{"formula": "ScCrC2", "sg": "P63/mmc, hexagonal", "xc": "r²SCAN+rVV10", "density [g cm⁻³]": 4.86, "energy above the lowest-energy combination of other phases [meV/atom]": -8, "atomisation energy per atom [eV atom⁻¹]": 6.26, "total DOS at the Fermi energy [per eV per atom]": 0.36}